* KScSSe in R3m: HSE06 hybrid DFT heat of formation -1.88 eV atom⁻¹
* YZr$_4$Mn$_5$ in P4/mmm: DFT (PBEsol) heat of formation 0.03 eV atom⁻¹